Relaxed structures from a DFT study of HCO adsorbed on Mo(110) precovered with 2.9 (CH3)3CN per nm²

They can include metastable forms and reference structures, such as a clean host or a free molecule. Learned potentials proposed many of the starting structures, and made any amorphous part.

A slab (C21H46Mo100N5O), relaxed in rev-vdW-DF2 with the first 50 atoms held:
173
Lattice="13.6343 0 0 -4.5448 12.8545 0 0 0 25" pbc="T T F"
Mo 0 0 6
Mo 2.727 0 6
Mo 5.454 0 6
Mo 8.181 0 6
Mo 10.907 0 6
Mo -0.909 2.571 6
Mo 1.818 2.571 6
Mo 4.545 2.571 6
Mo 7.272 2.571 6
Mo 9.998 2.571 6
Mo -1.818 5.142 6
Mo 0.909 5.142 6
Mo 3.636 5.142 6
Mo 6.363 5.142 6
Mo 9.089 5.142 6
Mo -2.727 7.713 6
Mo 0 7.713 6
Mo 2.727 7.713 6
Mo 5.454 7.713 6
Mo 8.181 7.713 6
Mo -3.636 10.284 6
Mo -0.909 10.284 6
Mo 1.818 10.284 6
Mo 4.545 10.284 6
Mo 7.272 10.284 6
Mo 0.909 1.286 8.226
Mo 3.636 1.286 8.226
Mo 6.363 1.286 8.226
Mo 9.089 1.286 8.226
Mo 11.816 1.286 8.226
Mo 0 3.856 8.226
Mo 2.727 3.856 8.226
Mo 5.454 3.856 8.226
Mo 8.181 3.856 8.226
Mo 10.907 3.856 8.226
Mo -0.909 6.427 8.226
Mo 1.818 6.427 8.226
Mo 4.545 6.427 8.226
Mo 7.272 6.427 8.226
Mo 9.999 6.427 8.226
Mo -1.818 8.998 8.226
Mo 0.909 8.998 8.226
Mo 3.636 8.998 8.226
Mo 6.363 8.998 8.226
Mo 9.089 8.998 8.226
Mo -2.727 11.569 8.226
Mo 0 11.569 8.226
Mo 2.727 11.569 8.226
Mo 5.454 11.569 8.226
Mo 8.181 11.569 8.226
Mo 10.893 0.013 10.414
Mo 1.781 2.548 10.404
Mo 7.279 2.569 10.404
Mo 5.454 7.733 10.443
Mo -3.626 10.275 10.44
Mo -1.806 12.833 10.448
Mo 8.188 0.018 10.475
Mo -0.911 2.573 10.473
Mo 4.539 2.57 10.467
Mo 9.989 2.56 10.471
Mo -1.815 5.13 10.455
Mo 6.366 5.139 10.462
Mo 9.094 5.145 10.479
Mo 0.905 5.154 10.456
Mo 3.623 5.162 10.457
Mo -2.698 7.7 10.457
Mo 0.005 7.705 10.478
Mo 2.719 7.713 10.48
Mo 8.2 7.709 10.451
Mo -0.894 10.255 10.45
Mo 1.828 10.289 10.452
Mo 4.541 10.29 10.482
Mo 7.263 10.298 10.459
Mo 9.07 12.847 10.457
Mo 0.909 12.85 10.467
Mo 0.951 1.244 12.602
Mo 3.59 1.312 12.626
Mo 6.375 1.332 12.642
Mo 9.094 1.296 12.605
Mo 2.703 3.786 12.604
Mo 5.458 3.877 12.591
Mo 10.914 3.86 12.576
Mo 7.217 6.471 12.626
Mo -1.838 9.008 12.623
Mo 6.413 8.982 12.612
Mo 9.108 8.989 12.557
Mo -2.713 11.559 12.565
Mo 2.713 11.58 12.586
Mo 8.197 11.571 12.564
Mo 11.816 1.27 12.663
Mo -0.008 3.835 12.675
Mo 8.15 3.844 12.659
Mo -0.908 6.399 12.669
Mo 1.849 6.428 12.655
Mo 4.582 6.415 12.654
Mo 9.965 6.382 12.683
Mo 0.936 9.014 12.676
Mo 3.663 9.099 12.665
Mo 0.016 11.591 12.655
Mo 5.502 11.621 12.663
N 4.971 0.417 13.933
N -0.359 2.145 13.949
N -0.458 8.027 13.932
N 5.154 9.981 13.947
N 8.472 5.47 13.962
C 3.762 4.823 14.115
O 3.255 6.146 14.268
H 4.219 4.489 15.063
C 5.035 0.44 15.425
C -0.303 2.079 15.442
C -0.49 8.012 15.429
H 6.872 8.501 15.406
C 5.308 10.021 15.436
H 7.491 10.171 15.44
H 1.948 11.684 15.446
H 0.687 0.129 15.481
H 7.201 0.469 15.544
H 1.847 2.399 15.539
H 5.774 2.483 15.512
H 8.247 3.216 15.521
H 6.295 4.708 15.508
C 8.355 5.395 15.453
H -1.365 6.01 15.475
H 6.444 6.476 15.479
H -2.645 8.332 15.488
H 5.931 12.111 15.484
H 12.548 0.046 15.55
H 3.998 2.347 15.611
H 0.896 3.896 15.615
H 9.893 3.88 15.626
H 0.886 9.693 15.572
H -1.695 9.824 15.56
H 2.908 0.039 15.657
H 11.176 2.144 15.68
H 11.971 3.746 15.67
H 0.405 6.046 15.671
H 8.888 7.49 15.708
H 1.659 8.085 15.686
H 4.293 8.105 15.693
H -0.61 11.441 15.654
H 4.182 11.87 15.69
H 10.258 6.355 15.819
H 3.238 9.539 15.819
C 6.7 9.505 15.823
C -0.209 0.616 15.897
C 4.946 1.886 15.927
C 0.927 2.845 15.944
C 8.855 4.035 15.942
C 6.891 5.553 15.88
C -0.53 6.566 15.933
C -1.731 8.779 15.9
C 5.167 11.46 15.942
C 1.819 12.691 15.882
C 12.063 2.704 16.017
C 0.775 8.673 15.975
C -0.674 12.483 15.998
C 9.201 6.503 16.079
C 4.231 9.14 16.068
H 6.792 9.444 16.92
H -0.164 0.56 16.997
H 5.005 1.916 17.027
H 0.973 2.821 17.045
H 8.809 3.975 17.042
H 6.819 5.577 16.98
H -0.651 6.538 17.029
H -1.8 8.772 17
H 5.294 11.497 17.036
H 1.864 12.602 16.979
H 12.083 2.704 17.119
H 0.742 8.735 17.075
H -0.652 12.49 17.099
H 9.111 6.494 17.177
H 4.331 9.123 17.165

A slab (C21H46Mo100N5O), relaxed in rev-vdW-DF2 with the first 50 atoms held:
173
Lattice="13.6343 0 0 -4.5448 12.8545 0 0 0 25" pbc="T T F"
Mo 0 0 6
Mo 2.727 0 6
Mo 5.454 0 6
Mo 8.181 0 6
Mo 10.907 0 6
Mo -0.909 2.571 6
Mo 1.818 2.571 6
Mo 4.545 2.571 6
Mo 7.272 2.571 6
Mo 9.998 2.571 6
Mo -1.818 5.142 6
Mo 0.909 5.142 6
Mo 3.636 5.142 6
Mo 6.363 5.142 6
Mo 9.089 5.142 6
Mo -2.727 7.713 6
Mo 0 7.713 6
Mo 2.727 7.713 6
Mo 5.454 7.713 6
Mo 8.181 7.713 6
Mo -3.636 10.284 6
Mo -0.909 10.284 6
Mo 1.818 10.284 6
Mo 4.545 10.284 6
Mo 7.272 10.284 6
Mo 0.909 1.286 8.226
Mo 3.636 1.286 8.226
Mo 6.363 1.286 8.226
Mo 9.089 1.286 8.226
Mo 11.816 1.286 8.226
Mo 0 3.856 8.226
Mo 2.727 3.856 8.226
Mo 5.454 3.856 8.226
Mo 8.181 3.856 8.226
Mo 10.907 3.856 8.226
Mo -0.909 6.427 8.226
Mo 1.818 6.427 8.226
Mo 4.545 6.427 8.226
Mo 7.272 6.427 8.226
Mo 9.999 6.427 8.226
Mo -1.818 8.998 8.226
Mo 0.909 8.998 8.226
Mo 3.636 8.998 8.226
Mo 6.363 8.998 8.226
Mo 9.089 8.998 8.226
Mo -2.727 11.569 8.226
Mo 0 11.569 8.226
Mo 2.727 11.569 8.226
Mo 5.454 11.569 8.226
Mo 8.181 11.569 8.226
Mo 10.888 0.011 10.422
Mo 1.776 2.552 10.401
Mo 7.28 2.565 10.416
Mo 11.82 5.128 10.449
Mo 5.455 7.73 10.436
Mo 8.204 7.708 10.445
Mo -3.624 10.275 10.446
Mo 1.826 10.291 10.445
Mo -1.809 12.833 10.445
Mo 5.455 -0.001 10.471
Mo 8.188 0.019 10.481
Mo 4.543 2.572 10.467
Mo 9.987 2.56 10.48
Mo 12.719 2.574 10.474
Mo 6.369 5.137 10.463
Mo 9.095 5.142 10.475
Mo 0.903 5.154 10.453
Mo 3.625 5.161 10.458
Mo -2.692 7.704 10.452
Mo 0.005 7.707 10.473
Mo 2.718 7.71 10.473
Mo -0.89 10.259 10.454
Mo 4.54 10.288 10.476
Mo 7.264 10.298 10.46
Mo 9.065 12.847 10.46
Mo 0.939 1.244 12.597
Mo 3.572 1.324 12.607
Mo 9.089 1.291 12.629
Mo 2.7 3.791 12.6
Mo 5.462 3.881 12.594
Mo 10.91 3.859 12.585
Mo 1.844 6.427 12.646
Mo 7.221 6.469 12.62
Mo -1.822 9.011 12.634
Mo 6.419 8.972 12.601
Mo 9.116 8.991 12.561
Mo 3.662 9.088 12.643
Mo -2.714 11.555 12.567
Mo 2.716 11.581 12.581
Mo 8.189 11.562 12.571
Mo 6.364 1.325 12.668
Mo 11.804 1.261 12.671
Mo -0.014 3.837 12.673
Mo 8.163 3.851 12.673
Mo -0.905 6.403 12.665
Mo 4.585 6.412 12.652
Mo 9.985 6.401 12.657
Mo 0.947 9.02 12.666
Mo 0.021 11.605 12.663
Mo 5.486 11.598 12.676
N 4.899 0.447 13.943
N -0.368 2.151 13.946
N 8.522 5.526 13.949
N -0.415 8.009 13.935
N 5.14 9.911 13.947
C 3.781 4.819 14.111
O 3.246 6.133 14.251
H 4.239 4.503 15.065
H 0.57 0.07 15.442
C 4.858 0.497 15.437
C -0.301 2.082 15.439
C 8.479 5.554 15.444
C -0.351 8 15.432
H 7.394 9.551 15.425
C 5.221 9.861 15.44
H 1.855 2.344 15.501
H 3.86 2.431 15.521
H 5.637 2.519 15.534
H 9.137 7.634 15.538
H 5.435 7.683 15.45
H 1.716 8.663 15.53
H 0.521 9.986 15.543
H 12.434 0.116 15.58
H 2.708 0.188 15.557
H 7.388 3.684 15.61
H 0.947 3.864 15.617
H 6.342 5.131 15.551
H 10.64 5.481 15.614
H -0.732 5.856 15.558
H 0.997 6.293 15.589
H 7.38 7.416 15.556
H -2.004 9.42 15.598
H 6.884 11.241 15.593
H -0.898 11.539 15.601
H 1.685 11.705 15.606
H 7.017 0.445 15.666
H 11.187 2.24 15.689
H 12.058 3.799 15.688
H 9.824 3.895 15.665
H -2.485 7.71 15.688
H 3.775 8.244 15.673
H 3.232 10.623 15.718
H 4.484 11.896 15.675
C 13.362 0.618 15.893
C 4.771 1.952 15.905
C 0.957 2.807 15.93
C 7.288 4.73 15.945
C -0.005 6.595 15.934
C 8.326 6.998 15.923
C 4.823 8.462 15.927
C 0.729 8.971 15.91
C 6.645 10.21 15.89
C -0.915 12.585 15.944
C 12.101 2.756 16.026
C 9.758 4.941 15.993
C -1.713 8.429 15.987
C 4.252 10.879 16.03
C 1.588 12.727 15.99
H -0.191 0.557 16.99
H 4.761 2.002 17.005
H 1.023 2.763 17.029
H 7.248 4.741 17.046
H -0.017 6.565 17.036
H 8.326 7.045 17.024
H 4.939 8.387 17.02
H 0.773 9 17.011
H 6.734 10.13 16.985
H -0.95 12.594 17.045
H 12.126 2.745 17.127
H 9.776 4.966 17.095
H -1.685 8.481 17.087
H 4.292 10.87 17.132
H 1.572 12.688 17.091

A slab (C21H46Mo100N5O), relaxed in rev-vdW-DF2 with the first 50 atoms held:
173
Lattice="13.6343 0 0 -4.5448 12.8545 0 0 0 25" pbc="T T F"
Mo 0 0 6
Mo 2.727 0 6
Mo 5.454 0 6
Mo 8.181 0 6
Mo 10.907 0 6
Mo -0.909 2.571 6
Mo 1.818 2.571 6
Mo 4.545 2.571 6
Mo 7.272 2.571 6
Mo 9.998 2.571 6
Mo -1.818 5.142 6
Mo 0.909 5.142 6
Mo 3.636 5.142 6
Mo 6.363 5.142 6
Mo 9.089 5.142 6
Mo -2.727 7.713 6
Mo 0 7.713 6
Mo 2.727 7.713 6
Mo 5.454 7.713 6
Mo 8.181 7.713 6
Mo -3.636 10.284 6
Mo -0.909 10.284 6
Mo 1.818 10.284 6
Mo 4.545 10.284 6
Mo 7.272 10.284 6
Mo 0.909 1.286 8.226
Mo 3.636 1.286 8.226
Mo 6.363 1.286 8.226
Mo 9.089 1.286 8.226
Mo 11.816 1.286 8.226
Mo 0 3.856 8.226
Mo 2.727 3.856 8.226
Mo 5.454 3.856 8.226
Mo 8.181 3.856 8.226
Mo 10.907 3.856 8.226
Mo -0.909 6.427 8.226
Mo 1.818 6.427 8.226
Mo 4.545 6.427 8.226
Mo 7.272 6.427 8.226
Mo 9.999 6.427 8.226
Mo -1.818 8.998 8.226
Mo 0.909 8.998 8.226
Mo 3.636 8.998 8.226
Mo 6.363 8.998 8.226
Mo 9.089 8.998 8.226
Mo -2.727 11.569 8.226
Mo 0 11.569 8.226
Mo 2.727 11.569 8.226
Mo 5.454 11.569 8.226
Mo 8.181 11.569 8.226
Mo 0.01 0.042 10.405
Mo 4.556 2.565 10.44
Mo 0.892 5.151 10.415
Mo -2.722 7.706 10.404
Mo 5.435 7.705 10.444
Mo -1.793 12.85 10.448
Mo 10.896 0 10.456
Mo 7.293 2.548 10.457
Mo 1.819 2.591 10.457
Mo 10.012 2.572 10.455
Mo 12.723 2.572 10.474
Mo 3.619 5.146 10.46
Mo 6.372 5.126 10.451
Mo 9.088 5.137 10.478
Mo -1.811 5.154 10.471
Mo -0.014 7.7 10.475
Mo 2.72 7.715 10.482
Mo 8.184 7.711 10.462
Mo -3.637 10.289 10.467
Mo -0.904 10.285 10.466
Mo 1.816 10.273 10.452
Mo 4.543 10.291 10.479
Mo 7.249 10.289 10.457
Mo 0.941 12.851 10.45
Mo 3.646 12.852 10.478
Mo 0.965 1.258 12.6
Mo 3.651 1.276 12.565
Mo 6.347 1.303 12.622
Mo 2.731 3.841 12.565
Mo 5.468 3.843 12.557
Mo 10.906 3.849 12.576
Mo -0.917 6.419 12.606
Mo 4.576 6.387 12.613
Mo 7.212 6.465 12.625
Mo -1.858 8.969 12.64
Mo 0.894 9.008 12.588
Mo 9.072 8.987 12.591
Mo -2.765 11.601 12.627
Mo 8.24 11.614 12.604
Mo 9.119 1.296 12.669
Mo 11.836 1.301 12.676
Mo 0.014 3.86 12.665
Mo 8.212 3.904 12.682
Mo 1.785 6.364 12.663
Mo 9.999 6.46 12.657
Mo 3.552 8.942 12.664
Mo 6.387 8.968 12.654
Mo -0.014 11.547 12.655
Mo 2.722 11.541 12.676
Mo 5.465 11.54 12.655
N 7.732 0.33 13.932
N 3.212 7.246 13.946
N -1.458 10.596 13.932
N -0.319 2.19 13.951
N 8.573 5.614 13.961
C 7.616 10.269 14.115
O 6.199 10.308 14.269
H 8.082 9.947 15.062
C 7.74 0.372 15.429
C -0.228 2.154 15.443
H 3.884 5.008 15.446
H 5.213 6.195 15.412
C 3.229 7.096 15.436
H 0.552 9.686 15.433
C -1.452 10.523 15.424
H 0.192 0.021 15.53
H 1.941 1.874 15.47
H 9.319 1.884 15.464
H 6.697 2.287 15.48
H 1.426 3.572 15.544
C 8.607 5.745 15.453
H 1.509 5.758 15.489
H 10.651 6.508 15.528
H 6.995 7.236 15.488
H 8.635 7.915 15.504
H -0.756 8.471 15.537
H -3.127 9.14 15.513
H 12.098 0.414 15.619
H 5.625 0.881 15.566
H 10.514 4.737 15.615
H -3.597 10.858 15.616
H 2.087 11.362 15.586
H 9.895 0.211 15.665
H 11.381 2.867 15.694
H -1.018 4.16 15.688
H 6.777 4.588 15.694
H 1.097 7.476 15.686
H 4.653 8.73 15.69
H 3.863 11.184 15.691
H -0.073 12.178 15.653
H -1.784 12.661 15.662
H 8.28 3.64 15.826
C 4.214 5.988 15.828
H 2.937 9.204 15.806
C 13.101 0.737 15.943
C 9.086 0.91 15.927
C 6.595 1.277 15.899
C 1.184 2.555 15.892
C 10.054 5.677 15.942
C 1.836 6.709 15.943
C 8.013 7.092 15.882
C -0.438 9.471 15.874
C -2.843 10.121 15.929
C 12.395 3.135 16.029
C 3.011 11.815 15.982
C -1.076 11.89 15.999
C 7.809 4.6 16.076
C 3.663 8.421 16.062
H 4.304 5.926 16.925
H 13.146 0.698 17.043
H 9.074 1.038 17.022
H 6.583 1.352 16.999
H 1.258 2.53 16.991
H 10.098 5.727 17.042
H 1.847 6.582 17.038
H 7.977 7.154 16.982
H -0.333 9.457 16.971
H -2.848 10.053 17.029
H 12.414 3.118 17.13
H 2.947 11.83 17.083
H -1.072 11.863 17.101
H 7.778 4.694 17.173
H 3.711 8.339 17.16

A slab (C21H46Mo100N5O), relaxed in rev-vdW-DF2 with the first 50 atoms held:
173
Lattice="13.6343 0 0 -4.5448 12.8545 0 0 0 25" pbc="T T F"
Mo 0 0 6
Mo 2.727 0 6
Mo 5.454 0 6
Mo 8.181 0 6
Mo 10.907 0 6
Mo -0.909 2.571 6
Mo 1.818 2.571 6
Mo 4.545 2.571 6
Mo 7.272 2.571 6
Mo 9.998 2.571 6
Mo -1.818 5.142 6
Mo 0.909 5.142 6
Mo 3.636 5.142 6
Mo 6.363 5.142 6
Mo 9.089 5.142 6
Mo -2.727 7.713 6
Mo 0 7.713 6
Mo 2.727 7.713 6
Mo 5.454 7.713 6
Mo 8.181 7.713 6
Mo -3.636 10.284 6
Mo -0.909 10.284 6
Mo 1.818 10.284 6
Mo 4.545 10.284 6
Mo 7.272 10.284 6
Mo 0.909 1.286 8.226
Mo 3.636 1.286 8.226
Mo 6.363 1.286 8.226
Mo 9.089 1.286 8.226
Mo 11.816 1.286 8.226
Mo 0 3.856 8.226
Mo 2.727 3.856 8.226
Mo 5.454 3.856 8.226
Mo 8.181 3.856 8.226
Mo 10.907 3.856 8.226
Mo -0.909 6.427 8.226
Mo 1.818 6.427 8.226
Mo 4.545 6.427 8.226
Mo 7.272 6.427 8.226
Mo 9.999 6.427 8.226
Mo -1.818 8.998 8.226
Mo 0.909 8.998 8.226
Mo 3.636 8.998 8.226
Mo 6.363 8.998 8.226
Mo 9.089 8.998 8.226
Mo -2.727 11.569 8.226
Mo 0 11.569 8.226
Mo 2.727 11.569 8.226
Mo 5.454 11.569 8.226
Mo 8.181 11.569 8.226
Mo 10.888 0.012 10.414
Mo 1.798 2.533 10.416
Mo 7.287 2.593 10.391
Mo 5.444 7.743 10.448
Mo 8.194 7.715 10.449
Mo -0.914 10.242 10.434
Mo 10.001 10.273 10.441
Mo 0.917 12.849 10.444
Mo 8.176 0.021 10.483
Mo -0.9 2.566 10.474
Mo 4.543 2.566 10.47
Mo 9.995 2.561 10.47
Mo -1.812 5.125 10.45
Mo 0.909 5.146 10.456
Mo 6.363 5.148 10.457
Mo 9.096 5.149 10.475
Mo 3.623 5.163 10.459
Mo -2.703 7.694 10.455
Mo 0.005 7.696 10.477
Mo 2.716 7.716 10.487
Mo 1.823 10.297 10.461
Mo 4.524 10.3 10.495
Mo 7.254 10.3 10.462
Mo -1.797 12.827 10.454
Mo 9.073 12.843 10.463
Mo 0.987 1.232 12.601
Mo 3.691 1.256 12.629
Mo 9.126 1.306 12.598
Mo 6.445 1.44 12.615
Mo 2.713 3.765 12.596
Mo 5.452 3.902 12.592
Mo 10.921 3.857 12.572
Mo 7.207 6.494 12.623
Mo -1.851 8.981 12.631
Mo 6.395 8.992 12.623
Mo 9.096 8.988 12.561
Mo -2.717 11.536 12.583
Mo -0.066 11.507 12.627
Mo 8.187 11.568 12.563
Mo 11.828 1.257 12.661
Mo 0.004 3.817 12.672
Mo 8.17 3.892 12.657
Mo -0.914 6.371 12.665
Mo 1.851 6.412 12.662
Mo 4.575 6.422 12.658
Mo 9.964 6.383 12.68
Mo 0.916 8.977 12.67
Mo 3.62 9.131 12.669
Mo 5.456 11.624 12.657
Mo 2.586 11.673 12.657
N 5.456 0.068 13.853
N -0.339 2.114 13.94
N -0.467 7.979 13.937
N 5.117 9.986 13.941
N 8.466 5.517 13.97
C 3.775 4.799 14.11
O 3.263 6.12 14.273
H 4.212 4.446 15.063
H 3.93 1.858 15.172
C 5.404 0.266 15.348
H 6.415 2.197 15.317
H -1.736 6.069 15.344
H 3.224 0.228 15.447
C -0.299 2.046 15.433
C -0.515 7.884 15.432
C 5.212 10.027 15.433
H 12.55 0.013 15.531
H 0.693 0.095 15.488
H 7.518 0.819 15.549
H 6.388 4.562 15.5
C 8.355 5.49 15.462
H 6.335 6.34 15.479
H -2.578 8.595 15.517
H 6.887 8.651 15.478
H 7.375 10.365 15.48
H 5.616 12.17 15.542
H 11.17 2.142 15.63
H 1.849 2.376 15.56
H 8.576 3.322 15.592
H 0.893 3.866 15.619
H 0 5.782 15.599
H 8.635 7.648 15.602
H 3.892 11.746 15.607
C 4.058 0.897 15.711
H 12.001 3.723 15.657
H 10.096 4.237 15.7
H 1.608 7.508 15.703
H 4.445 7.999 15.675
H 1.165 9.233 15.65
H 3.202 9.269 15.691
H -1.37 9.881 15.654
C 6.522 1.212 15.804
H 10.114 6.697 15.843
H 0.152 11.124 15.757
H 1.923 11.271 15.769
C 13.424 0.583 15.891
C 6.88 5.47 15.881
C -0.837 6.447 15.858
C -1.596 8.845 15.946
C 6.632 9.649 15.866
C 4.893 11.437 15.938
C 12.063 2.677 15.993
C 0.922 2.816 15.95
C 9.042 4.235 15.999
C 9.038 6.727 16.048
C 0.851 8.246 16.011
C 4.22 9.021 16.018
C 0.987 11.775 16.05
H 4.002 1.118 16.79
H 6.472 1.363 16.895
H -1.005 6.39 16.947
H -0.182 0.528 16.991
H 6.801 5.48 16.98
H -1.67 8.796 17.044
H 6.704 9.621 16.966
H 4.924 11.473 17.04
H 12.062 2.664 17.095
H 0.952 2.795 17.052
H 8.989 4.199 17.099
H 8.896 6.77 17.14
H 0.815 8.27 17.113
H 4.245 9.036 17.12
H 0.971 11.897 17.145
